We ran DFT (r2SCAN) on CuYbP (I41md) and found that its crystallographic density Dx is 8.40 g/cm³, its formation energy ΔEcp relative to the most competing phases is 25 meV/atom, its cohesive energy is 4.12 eV/atom and its DOS at the Fermi level is 1.28 per eV per atom.
We ran r2SCAN+rVV10 on ZrCuCsS3 (Cmcm) and found that its crystallographic density Dx is 4.51 g/cm³, its formation energy ΔEcp relative to the most competing phases is -114 meV/atom and its cohesive energy is 4.88 eV/atom.
We ran r2SCAN+rVV10 on RbOH·2H2O (P42mc) and found that its crystallographic density Dx is 2.77 g/cm³, its formation energy ΔEcp relative to the most competing phases is 50 meV/atom and its cohesive energy is 3.55 eV/atom.
When SbCH3Cl2 (P21/m) is calculated with r2SCAN+rVV10, the crystallographic density Dx is 2.77 g/cm³, the formation energy ΔEcp relative to the most competing phases is 64 meV/atom and the cohesive energy is 3.37 eV/atom.